Simulation summary

Within HSE06, Al₃La₆Ni₄RuSn (P6̄m2) is found to have a D(E) averaged from about 0.4 eV below to about 0.4 eV above EF of 0.562 states/eV per atom. Within PBEsol, AgCuLaZn₃ (P6̄m2) is found to have a D(E) averaged from about 0.4 eV below to about 0.4 eV above EF of 0.481 states/eV per atom. Nb substituting for Ta in TaRhSi (Pnma) (1 in 8) was studied in HISS (remark: doubtful: the average over energy may be far from the value at the Fermi level itself, and can even change the other way), where its D(E) averaged from about 0.4 eV below to about 0.4 eV above EF equals 0.171 states/eV per atom. Within PBEsol, a Sn-for-Ge substitution in GeN₃Ti₄ (P6₃/mmc) (16.7% Sn) is found to have a D(E) averaged from about 0.4 eV below to about 0.4 eV above EF of 0.448 states/eV per atom. Within HSE06, Ag substituting for Mg in MgRhZn (I4mm) (1 in 9) is found to have a D(E) averaged from about 0.4 eV below to about 0.4 eV above EF of 0.225 states/eV per atom. A neutral vacancy on the Ti sublattice (next to 1 C and 5 N) in CCrN₄Ti₄ (C2/m) (30-atom cell) was studied in r2SCAN+rVV10 (remark: not the ground state; doubtful: the average over energy may be far from the value at the Fermi level itself, and can even change the other way), where its D(E) averaged from about 0.4 eV below to about 0.4 eV above EF equals 0.270 states/eV per atom. La substituting for Y (next to 1 C, 2 P and 3 S) in Y8CP3S4 (R-3m) (1 in 16) was studied in r2SCAN, where its D(E) averaged from about 0.4 eV below to about 0.4 eV above EF equals 0.267 states/eV per atom. Within r2SCAN+D3(BJ), a Zn-for-Ti substitution in 1T-titanium ditelluride (P3̄m1) (1 in 9) is found to have a D(E) averaged from about 0.4 eV below to about 0.4 eV above EF of 0.433 states/eV per atom. Within PBEsol, a neutral Sc vacancy (14-fold site) in Sc5Ge2Te2 (Cmce) (36-atom cell) is found to have a D(E) averaged from about 0.4 eV below to about 0.4 eV above EF of 0.765 states/eV per atom. Within LDA, CePdSb₂ (P4/nmm) is found to have a D(E) averaged from about 0.4 eV below to about 0.4 eV above EF of 2.404 states/eV per atom. Within HISS, a neutral vacancy on the O sublattice (site 8 of 8) in La₃LiO₁₂Ti₄ (Cm) (40-atom cell) is found to have a D(E) averaged from about 0.4 eV below to about 0.4 eV above EF of 0.219 states/eV per atom. Within PBEsol, a neutral Si antisite on the Ge site (site 1 of 2) in C₃GeSi₃Sn (P3m1) (48-atom cell) is found to have a D(E) averaged from about 0.4 eV below to about 0.4 eV above EF of 0.160 states/eV per atom. A neutral vacancy on the La sublattice in La₂Ni₂Zn (Immm) (30-atom cell) was studied in HSE12, where its D(E) averaged from about 0.4 eV below to about 0.4 eV above EF equals 0.508 states/eV per atom. Within PBEsol, Ba3Au3In6Si2Ge (Fmm2) is found to have a D(E) averaged from about 0.4 eV below to about 0.4 eV above EF of 0.363 states/eV per atom and a ΔE_mix vs. I4mm BaAuIn₂Ge and I4mm BaAuIn₂Si of 0.138 meV per atom. Within r2SCAN, a C-for-B substitution in CrB-type nickel monoboride (8.33% C) is found to have a D(E) averaged from about 0.4 eV below to about 0.4 eV above EF of 0.334 states/eV per atom. Within PBEsol, a neutral Ag-on-Pt antisite in Pt2AgSn4 (R-3m) (28-atom cell) is found to have a D(E) averaged from about 0.4 eV below to about 0.4 eV above EF of 0.366 states/eV per atom. InMgZr₂ (P4/mmm) was studied in MS0, where its D(E) averaged from about 0.4 eV below to about 0.4 eV above EF equals 0.786 states/eV per atom. Within HISS, Y6BS5 (C2/m) is found to have a D(E) averaged from about 0.4 eV below to about 0.4 eV above EF of 0.283 states/eV per atom. Li substituting for Ag in Ta8Ag (I4/mmm) (1 in 5) was studied in r2SCAN, where its D(E) averaged from about 0.4 eV below to about 0.4 eV above EF equals 0.882 states/eV per atom. A neutral Sn antisite on the Zn site (site 1 of 3) in AlBa₂Sn₃Zn₄ (P4̄m2) (30-atom cell) was studied in HSE06, where its D(E) averaged from about 0.4 eV below to about 0.4 eV above EF equals 0.237 states/eV per atom. Pt₃Ti₂Zn₂ (R3̄m) was studied in PBEsol, where its D(E) averaged from about 0.4 eV below to about 0.4 eV above EF equals 0.563 states/eV per atom. Within optB88-vdW, a neutral vacancy on the As sublattice in As₂Ca₆Ni (P6̄2m) (27-atom cell) is found to have a D(E) averaged from about 0.4 eV below to about 0.4 eV above EF of 0.541 states/eV per atom. Within PBEsol, Rh5Ge2Si (Pbam) is found to have a D(E) averaged from about 0.4 eV below to about 0.4 eV above EF of 0.518 states/eV per atom. A neutral Mo vacancy (4-fold site) in Mo3VS4Te4 (Imm2) (24-atom cell) was studied in rVV10 (remark: doubtful: it relaxed to a cell whose proportions differ from the given one's by over 8%), where its D(E) averaged from about 0.4 eV below to about 0.4 eV above EF equals 0.421 states/eV per atom. NbS₂Se₂W (Cm) was studied in r2SCAN+D3(BJ), where its D(E) averaged from about 0.4 eV below to about 0.4 eV above EF equals 0.386 states/eV per atom. B₄VW (Pmmm) was studied in HSE06, where its D(E) averaged from about 0.4 eV below to about 0.4 eV above EF equals 0.342 states/eV per atom. Cu substituting for Au (11-fold site) in Au2Zn3Sn2 (P63/mmc) (1 in 12) was studied in HSE03, where its D(E) averaged from about 0.4 eV below to about 0.4 eV above EF equals 0.304 states/eV per atom. Cd2HgMg2S4Se (Imm2) was studied in WC, where its D(E) averaged from about 0.4 eV below to about 0.4 eV above EF equals 0.178 states/eV per atom. A Sr-for-Cs substitution in CsKO₄Pt₂ (Pm) (1 in 4) was studied in HSE06 (remark: doubtful: the cells may differ in a second way, such as a distortion that only some of them made, so their differences needn't come from the stated change), where its D(E) averaged from about 0.4 eV below to about 0.4 eV above EF equals 0.286 states/eV per atom. GaIr₁₆Nb₄Si₁₁Y₈ (Imm2) was studied in HSE06, where its D(E) averaged from about 0.4 eV below to about 0.4 eV above EF equals 0.419 states/eV per atom. Within HSE03, a Mn-for-W substitution (next to 6 Si, 2 Ti and 4 W) in Si₈Ti₃V₃W₂ (Pmm2) (1 in 4) (remark: doubtful: it relaxed to a cell whose proportions differ from the given one's by over 8%) is found to have a D(E) averaged from about 0.4 eV below to about 0.4 eV above EF of 0.451 states/eV per atom. Within PBEsol, a neutral vacancy on the Se sublattice in RbSe₂V (Fddd) (32-atom cell) is found to have a D(E) averaged from about 0.4 eV below to about 0.4 eV above EF of 0.584 states/eV per atom, a spin polarisation near the Fermi level of 3.63 %, a total spin moment per cell of 7.074 μ_B and a maximum atom-resolved spin moment of 1.731 μ_B.